When AsBa4Pt (I4/mcm, No. 140) is calculated with DFT-r2SCAN, the C11 is 49.9 GPa, the C12 is 9.3 GPa, the C13 is 12.5 GPa, the C33 is 60.6 GPa, the C44 is 5.1 GPa and the C66 is 4.8 GPa.

We ran DFT-r2SCAN on DyZn12 (I4/mmm) and found that its C11 is 201 GPa, its C12 is 36.1 GPa, its C13 is 59.5 GPa, its C33 is 151 GPa, its C44 is 63.8 GPa and its C66 is 51.2 GPa.

We ran r²SCAN+rVV10 on K2PaSe4Tl (P2/m, No. 10) and found that its C11 is 45.8 GPa, its C12 is 14.9 GPa, its C13 is 17.9 GPa, its C22 is 65.9 GPa, its C23 is 23.1 GPa and its C33 is 54.2 GPa.

We ran DFT-r2SCAN on BaCuSi3Sr (Fmmm, No. 69) and found that its C44 is 34.2 GPa, its C55 is 61.6 GPa and its C66 is 42.4 GPa.